Simulation summary

## Al2CO (P-4m2)
r2SCAN results
average Bader volume per Al atom: 4.2 Å3
average Bader volume per C atom: 21.2 Å3
average Bader volume per O atom: 14.8 Å3

## CuMnSrTe3 (P21/m)
r2SCAN+rVV10 results
average Bader volume per Sr atom: 20.0 Å3
average Bader volume per Cu atom: 14.7 Å3
average Bader volume per Mn atom: 13.2 Å3
average Bader volume per Te atom: 38.8 Å3

## Mg2SbSe (R-3m)
r2SCAN results
average Bader volume per Mg atom: 6.5 Å3
average Bader volume per Sb atom: 42.7 Å3
average Bader volume per Se atom: 35.7 Å3

## C6H7N3OS (P-1)
r2SCAN+rVV10 results
average Bader volume per C atom: 9.0 Å3
average Bader volume per H atom: 4.1 Å3
average Bader volume per O atom: 15.9 Å3
average Bader volume per N atom: 12.6 Å3
average Bader volume per S atom: 29.7 Å3

## Ce6O12Ta (R-3)
r2SCAN+U results
average Bader volume per Ce atom: 17.5 Å3
average Bader volume per Ta atom: 9.4 Å3
average Bader volume per O atom: 14.6 Å3

## La2YbSe4 (I-42d)
r2SCAN+rVV10 results
average Bader volume per La atom: 21.1 Å3
average Bader volume per Yb atom: 16.7 Å3
average Bader volume per Se atom: 30.3 Å3

## CrO7RbV2 (P2/c)
r2SCAN+U results
average Bader volume per Rb atom: 23.9 Å3
average Bader volume per Cr atom: 7.7 Å3
average Bader volume per V atom: 6.6 Å3
average Bader volume per O atom: 13.3 Å3

## Pd3PtSe8 (R-3m)
r2SCAN+rVV10 results
average Bader volume per Pd atom: 15.4 Å3
average Bader volume per Pt atom: 17.4 Å3
average Bader volume per Se atom: 25.2 Å3

## BaMg3N4Ti (Cm)
r2SCAN results
average Bader volume per Ba atom: 22.8 Å3
average Bader volume per Mg atom: 5.4 Å3
average Bader volume per Ti atom: 8.8 Å3
average Bader volume per N atom: 19.4 Å3

## La3Rh8Sn (R3m)
r2SCAN results
average Bader volume per La atom: 19.2 Å3
average Bader volume per Rh atom: 17.8 Å3
average Bader volume per Sn atom: 19.8 Å3

## Cu2InTm2 (P4/mbm)
r2SCAN results
average Bader volume per Tm atom: 16.2 Å3
average Bader volume per Cu atom: 20.1 Å3
average Bader volume per In atom: 27.4 Å3

## MgO6SbSr2 (Fm-3m)
r2SCAN results
average Bader volume per Sr atom: 16.3 Å3
average Bader volume per Mg atom: 4.3 Å3
average Bader volume per Sb atom: 8.3 Å3
average Bader volume per O atom: 13.7 Å3